First-principles data

According to DD-PBE0 on HSE06 geometries, the complex formed by a Mn-on-Ga substitution and a Zn-on-Ga substitution in hexagonal GaN (charge +1, spin 1, about Cs symmetry, nucleus: Ga with 4 N at 1.93 to 2.02 Å, 3.2 Å from the atom with the most spin, mean of 2 alike) has a CQ(⁶⁹Ga) of 24.0 MHz and a spin density integrated over the atom's Voronoi cell of 0.008 electrons. At the DD-PBE0 on HSE06 geometries level, a Ta-on-Ga substitution in monoclinic Ga2O3 (charge +1, spin 1/2, on the Ga site with 6 O at a mean 2.00 Å, about Cs symmetry, nucleus: Ga with 4 O at 1.83 to 1.85 Å, 3.34 Å from the atom with the most spin, mean of 2 alike) (remark: sensitive to the k-mesh) shows a CQ(⁶⁹Ga) of 16.6 MHz and a spin density integrated over the atom's Voronoi cell of 0.005 electrons. According to DD-PBE0 on HSE06 geometries, the complex formed by a Ga-on-Al substitution and a Zr-on-Al substitution in corundum (Al2O3) (charge 0, spin 1/2, about C1 symmetry, nucleus: Ga with 6 O at 1.89 to 2.08 Å, part of the defect, 2.85 Å from the atom with the most spin) (remark: this charge is never the stable one) has a CQ(⁶⁹Ga) of 13.7 MHz and a spin density integrated over the atom's Voronoi cell of 0.002 electrons. According to PBEsol on HSE06 geometries, the complex formed by a W-on-In substitution and a Zn-on-Ga antisite defect in InGaZnO4 (space group P2/m, monoclinic) (Ga and Zn ordered in rows, charge +1, spin 1/2, on the In site with 6 O at a mean 2.19 Å, about C1 symmetry, nucleus: Ga with 5 O at 1.86 to 2.12 Å, 3.64 Å from the atom with the most spin) has a CQ(⁶⁹Ga) of 16.5 MHz and a spin density integrated over the atom's Voronoi cell of 0.002 electrons.